DFT results

Zn12SeSTe10 (space group P1) by PBE (remark: doubtful: it includes the strain energy of another functional's geometry) => mixing enthalpy with respect to C2 Zn<sub>6</sub>SeTe<sub>5</sub> and C2 Zn<sub>6</sub>STe<sub>5</sub> 0.321 meV atom⁻¹